First-principles data

CaMnSb2 (space group P4/nmm), neutral Sb vacancy (8-fold site), 32-atom cell; r2SCAN+rVV10 (remark: not the ground state); D(E) averaged from about 0.4 eV below to about 0.4 eV above E_F: 0.525 states/eV per atom; spin polarization P close to the Fermi level: -18.16 %; cell spin magnetic moment: 36.18 μ_B; largest local magnetic moment (spin contribution): 4.358 μ_B
PdSnS (space group Pca21), point defect Sn_Pd×, calculated in a cell of 24 atoms; r2SCAN+rVV10+SOC; theoretical HOMO-LUMO energy gap ΔE_HL: 0.000 eV
TaCo3 (space group I4/mmm), point defect Ni_Co (site 3 of 3), 1 out of 24; r2SCAN; lattice constant a: 3.616 Å; unit cell dimension c: 14.36 Å; mean dopant-site bond length (CN = 12): 2.558 Å; per-atom volume change ΔV/V_0: 0.103 %
La5CoSn (space group P4/mmm); vdW-DF-C09; D(E) averaged from about 0.4 eV below to about 0.4 eV above E_F: 1.188 states/eV per atom
In3Sb2 (space group P-3m1), (10-10) surface plane, 12.7 Å thick layer; LDA; work function φ: 4.44 eV
Fr2Ni3Te4 (space group Fmmm), (110) surface plane, 5.7 Å thick layer; r2SCAN; mean nearest-neighbour distance: 2.740 Å; extent of the slab's atomic coordinates along the surface normal: 4.339 Å; min. internuclear distance: 2.321 Å
Mn2Rh6B (space group Fm-3m), (111) surface plane, 4.5 Å thick layer; HSE06 (remark: doubtful); work function φ: 4.71 eV
Sr2AlBiO6 (space group I4/m), (100) surface, 8.3 Å film; MACE-MPA-0 (machine-learned potential); surface energy γ: 0.75 J/m²
In2Se (space group P21/m); PET-MAD-S 1.6 (machine-learned potential); incompressibility: 36 GPa
Hf4InC2Sb, (11-20)-oriented slab, approximately 8 Å thick, indexed in the ordered unit cell, with Bi on the outermost Sb sites; HSE06; theoretical bandgap energy: 0.00 eV
Sn2AsTe (space group P-3m1); r2SCAN; D(E) averaged from about 0.4 eV below to about 0.4 eV above E_F: 0.436 states/eV per atom
Mg3Y3RhCuZn (space group P3), point defect La_Y, 1 out of 9; MACE-MPA-0 (machine-learned potential); energy of substitution: 0.15 eV
Mg2ZnO3 (space group Cmc21), (110) surface plane, 9.8 Å thick layer; HSEsol; electron affinity (EA): 2.86 eV
ordered Ge0.25Si0.75 (space group Pm), point defect P_Ge (next to 4 Si), 1 out of 8; r2SCAN; lattice constant a: 6.715 Å; b lattice parameter: 3.860 Å; unit cell dimension c: 12.69 Å; mean dopant-site bond length (CN = 4): 2.360 Å; per-atom volume change ΔV/V_0: -0.848 %
Rb2ZrCl4Br2 (space group I4/m), (101) surface plane, 11.9 Å thick layer; PBEsol; surface energy γ: 0.06 J/m²
Mn3Co2 (space group C2/c); PET-OMat-S (machine-learned potential) (remark: without LO-TO splitting); highest optical phonon frequency at Γ: 293 cm⁻¹
BaNi2Ga2 (space group I4/mmm), (100) surface plane, 6.2 Å thick layer; HSEsol; work function φ: 3.28 eV
La4Y3AlO12 (space group P-1); r2SCAN; theoretical bandgap energy: 4.72 eV
Ni5GaSe2 (space group I4/mmm), 2D slab, 1 ML; HSE06; theoretical bandgap energy: 0.00 eV
MnFeCoPt (space group P4mm); PBEsol; second-order elastic constant C13: 172.3 GPa; second-order elastic constant C33: 264.4 GPa; second-order elastic constant C44: 143.3 GPa; largest local magnetic moment (spin contribution): 2.867 μ_B; Voigt-Reuss-Hill Poisson ratio ν_VRH: 0.285
FePd2Ni6 (space group C2/m), (010) surface plane, 3.6 Å thick layer; PBEsol; work function φ: 5.02 eV
Hf2TiInN (space group P4/mmm), point defect In_Ti×, calculated in a cell of 30 atoms; r2SCAN (remark: doubtful); cell spin magnetic moment: 0.344 μ_B; largest local magnetic moment (spin contribution): 0.026 μ_B
Bi2SbGaTe6, point defect As_Te (site 5 of 6) in a sheet, 1 out of 12; HSE06 (remark: doubtful: the cells may differ in a second way, such as a distortion that only some of them made, so their differences needn't come from the stated change); theoretical largest energy gap near the Fermi level: 0.851 eV
PtNi3 (space group R-3m); PBEsol; cell volume per atom: 11.9 Å³ per atom
Ga2Al5N7 (space group C2/m); r2SCAN; lattice constant a: 9.152 Å; b lattice parameter: 4.090 Å; unit cell dimension c: 6.476 Å; conventional-cell β: 98.10 degrees
MgGa2GeO6 (space group C2/c), (010) surface plane, 10.4 Å thick layer; GAM; E_vac − E_VBM: 7.39 eV
clinohedrite (CaH2ZnSiO5), point defect V_Si×, calculated in a cell of 40 atoms; r2SCAN50; theoretical largest energy gap near the Fermi level: 5.505 eV; theoretical HOMO-LUMO energy gap ΔE_HL: 5.505 eV; cell spin magnetic moment: 2 μ_B; largest local magnetic moment (spin contribution): 0.843 μ_B
Mg3LaY2Ir3 (space group Amm2), (010) surface plane, 18.8 Å thick layer; vdW-DF-C09; theoretical bandgap energy: 0.00 eV
MgV2O4 (space group P3m1), point defect Ti_V (site 6 of 6), 1 out of 12; r2SCAN+rVV10; D(E) averaged from about 0.4 eV below to about 0.4 eV above E_F: 0.361 states/eV per atom; spin polarization P close to the Fermi level: 99.51 %; cell spin magnetic moment: 23 μ_B; largest local magnetic moment (spin contribution): 1.806 μ_B
HfWSi (space group Pnma), Ga substituting for W, 1 in 8; r2SCAN; energy of substitution: 1.19 eV
Ca2Ag3In2 (space group C2/m), (001) surface, 6.5 Å film; r2SCAN; surface energy γ: 0.84 J/m²
MoCo3 (space group Pmmn); optB88-vdW; theoretical bandgap energy: 0.00 eV